Computed values

Task: estimate the DFT (PBE) result for ZrSnHf2Si2O12 in C2 (remark: doubtful: it includes the strain energy of another functional's geometry).
Answer: mixing energy relative to SnHfSiO6 and ZrHfSiO6 in the P2 structure -0.954 meV/atom